Simulation summary

When CH3CHCH2 adsorbed on N-terminated ε-TaN(10-11) is calculated with r2SCAN+rVV10//rev-vdW-DF2 (remark: the same calculation in rev-vdW-DF2 missed its lab check), the E_ads (negative if bound) is -2.39 eV and the formation energy referenced to gas-phase CH4 and H2 is 0.78 eV. When the aqueous cleavage of the Hf-O bond of Hf(OH)3-OTi(OH)3 (a cluster model of doped or mixed HfO2) by F⁻ (microsolvated by 3 additional H2O, etchant at 1 M, associative route (new group binds the metal first), not the lowest identified) is calculated with PBE0-D3(BJ)/SMD//B3LYP-D4 (remark: this method missed its lab check; the metal has fewer neighbors than in many solids, so may react far more easily than its film; the metal may hold too few waters; ωB97M-V's barriers on metals are below measured ones; forms with a further bridge, which can be much lower, were left out), the Gibbs free energy of activation ΔG‡ at 25 °C for the greatest climb from the reactants or any previously reached minimum is 59.5 kJ/mol. We ran r2SCAN on r2SCAN+rVV10 geometries on Y in place of Hf at the head-to-tail 90° domain wall on (011) in polar orthorhombic (Pca21) Hf0.5Zr0.5O2 (a twin that exchanges b and c, by the operation (a,c,b), cations ordered in planes that alternate along a, charge -1, defect at (0, 0, 0) of the non-polar parent's cell, one defect per 75 Å² of wall, wall moving with oxygen staying in its cation tetrahedron) (remark: not checked against measurements) and found that its Eb of the pristine domain wall (same wall area) is 0.054 eV. When one H2O molecule in Al2SiO5 (amorphous) (at one supercell's bottleneck, ringed by 6 Al, 3 Si and 9 O atoms and centred 1.45 Å from the nearest atom of the empty host, with a closest H–O contact of 1.65 Å) is calculated with r2SCAN on r2SCAN+rVV10 geometries (remark: not checked against measurements; a learned potential made the glass; bonds of the glass change; for the intact gas, which may also react with the glass; one of the path's saddles is unconfirmed, so the barrier may be too low; a lower path may be missing), the permeation energy barrier ΔE_perm (top of the easiest pathway through the glass, with the free gas as zero) is 1.05 eV and the diffusion barrier (highest point on the lowest-barrier path through the glass, relative to the lowest-energy site) is 2.05 eV. We ran rev-vdW-DF2 on Ir(Me-amd)(CO) adsorbed on Ir(111) (Me-amd: N,N'-dimethylacetamidinate) (remark: this method missed its lab check) and found that its formation energy referenced to solid Ir and gas-phase CH4, NH3, H2O and H2 is 4.77 eV. We ran binary-encounter-Bethe (BEB) theory on Hartree-Fock orbitals with an ωB97M-V threshold on gaseous PhSH (name: benzenethiol) (remark: not checked against measurements) and found that its electron-impact total ionization cross section (TICS) at 10 eV is 0.488 Å², its electron-impact total ionization cross section (TICS) at 12 eV is 1.35 Å², its electron-impact total ionization cross section (TICS) at 15 eV is 3.04 Å², its electron-impact total ionization cross section (TICS) at 20 eV is 6.39 Å², its electron-impact total ionization cross section (TICS) at 30 eV is 11.3 Å² and its electron-impact total ionization cross section (TICS) at 50 eV is 15.4 Å². When h-BN-like GaN with 8.33% Sc substitution on the cation sublattice, layers constrained to be planar (0 GPa, Ga44Sc4N48 quasirandom supercell, single configuration) is calculated with HSE06 on r2SCAN+rVV10 geometries (remark: this method missed its lab check), the theoretical band-gap energy (counting any defect levels) is 2.78 eV. We ran HSE06 hybrid DFT on an O atom (bonded to 3 Al at 1.75 to 2.04 Å; 3.5 Å from the defect's centre; 3.3 Å into the amorphous Al2O3 from the interface) at interstitial H (charge -1; 2.0 Å into the amorphous Al2O3 from the interface) in a stack of a-ZrO2-coated a-Al2O3 (remark: one small model of the interface; includes a wider rearrangement of the stack) and found that its oxygen partial atomic charge (IAO scheme, ground state) is -0.90 e.